DFT results

rev-vdW-DF2 gives an adlayer of CO on Sc/Si-terminated ScSi(010) (axes c < a < b) (1.16 nm² cell) (remark: the surface itself rearranges) a work function (10.3 per nm²) of 5.22 eV and a mean Bader charge per adsorbate (10.3 per nm²) of -0.97 e.